Simulation summary

| formula | symmetry | system | method | result |
|---|---|---|---|---|
| Ca2Os2Si2C | C2/m | - | SCAN+rVV10 | V/N 17.1 Å^3/atom |
| RhMoVTa | F-43m | - | r²SCAN | ρ(300 K) 52.0 micro-ohm cm |
| rhombohedral Bi | R-3m | -0.8% biaxial strain in the (11-20) plane | LDA | density of electronic states g(E) within roughly 0.2 eV on either side of the Fermi level 0.092 states/eV per atom |
| GaBAsSb | Pmm2 | - | PBEsol | formation energy per atom 0.18 eV per atom |